{"compound": "Cd3Hg3Se2Te4", "space_group": "No. 21", "method": "optB88-vdW", "remark": "doubtful: it includes the strain energy of another functional's geometry", "energy of mixing ΔE_mix (reference states: Hg3SeTe2 and Cd3SeTe2, both in space group I-4m2) [meV/atom]": 3.764}
{"compound": "Ge4S4SeSn2Te", "space_group": "No. 8", "system": "(001) in-plane biaxial strain of -1.5%, no out-of-plane cell relaxation", "method": "r²SCAN", "remark": "doubtful: it relaxed to a cell whose proportions differ from the given one's by over 8%; without LO-TO splitting", "highest optical phonon frequency at Γ [1/cm]": 269}
{"compound": "Zr3Cu2", "space_group": "I4/mmm", "method": "SevenNet-l3i5 (machine-learned potential)", "bulk elastic modulus [GPa]": 90}
{"compound": "TaWV2S8", "space_group": "Pmm2", "system": "+0.8% biaxial strain in the (010) plane", "method": "r2SCAN+D3(BJ)", "electronic DOS in a window of about ±0.4 eV centered on the Fermi energy [states/eV per atom]": 0.277, "spin polarization ratio near the Fermi energy [%]": -29.73, "highest spin moment of any atom [μB]": 1.277, "strain energy Es [meV/atom]": 1.793, "average in-plane stress (σxx + σyy)/2 (tensile > 0) [GPa]": 1.992}
{"compound": "Cd2Cs2Po2S", "space_group": "No. 12", "system": "uniaxial [001] strain of +2%", "method": "GGA-PBEsol", "strain energy Es [meV/atom]": 0.654, "uniaxial tensile stress (negative in compression) [GPa]": 0.291}
{"compound": "TiPt2Se6", "space_group": "P-3m1", "system": "at 4 GPa", "method": "r2SCAN+D3(BJ)", "average volume per atom [A^3/atom]": 19.9}
{"compound": "hafnium silicide (HfSi2)", "space_group": "No. 180", "system": "using the VSi2 cell parameters", "method": "HSE", "remark": "without LO-TO splitting", "highest optical phonon frequency at Γ [1/cm]": 502}
{"compound": "intermetallic LaIrPt", "space_group": "No. 74", "method": "MACE-MPA-0 (machine-learned potential)", "bulk elastic modulus [GPa]": 156}
{"compound": "Ag2ZnPbTe4", "space_group": "I-42m", "method": "SevenNet-l3i5 (machine-learned potential)", "heat of formation [eV atom⁻¹]": -0.19}
{"compound": "AlGaNP", "space_group": "No. 156", "system": "+4.5% strain along [0001], no Poisson relaxation", "method": "GGA-PBEsol", "calculated electronic band gap [eV]": 0.00}
{"compound": "B19 AuTi martensite", "system": "(001) biaxial strain, ε = +1.5%", "method": "EAM (force field)", "strain energy Es [meV/atom]": 3.375, "average in-plane stress (σxx + σyy)/2 (tensile > 0) [GPa]": 1.967}
{"compound": "intermetallic Sc2VZn", "space_group": "No. 123", "method": "r²SCAN", "remark": "not the ground state; doubtful", "average volume per atom [A^3/atom]": 18.4}
{"compound": "SbSc2Se", "space_group": "No. 160", "method": "r²SCAN", "heat of formation [eV atom⁻¹]": -1.37}
{"compound": "intermetallic Ti3TaAl4", "space_group": "No. 12", "method": "r²SCAN", "a [Å]": 9.907, "lattice constant b [Å]": 5.624, "unit cell dimension c [Å]": 4.956, "calculated density [g/cm³]": 5.565, "mean nearest-neighbour distance [Å]": 2.806, "β angle of the conventional unit cell [degrees]": 110.8}
{"compound": "BaIr3B2", "space_group": "P6/mmm", "method": "LDA", "heat of formation [eV atom⁻¹]": -0.45}
{"compound": "intermetallic Pd3In", "space_group": "No. 221", "system": "uniaxial [001] strain of -1%", "method": "r²SCAN", "softest optical mode frequency at q = 0 (negative if unstable) [1/cm]": 116.3}